First-principles data

According to r2SCAN on r2SCAN+rVV10 geometries, a surface Ir atom (bonded to 9 Ir, and to Co of the adsorbate; 0.1 Å above the adsorbate-free surface's top heavy atom) beside intact adsorbed CoCp2 on clean (111) surface of iridium (adsorption density 0.98 nm⁻²) (remark: partly dissociated, with a bond stretched by over 18%) has a ground-state q_Bader(Ir) of -0.10 e and a q_Bader(Ir) with the core hole (hole charge included) of -0.26 e.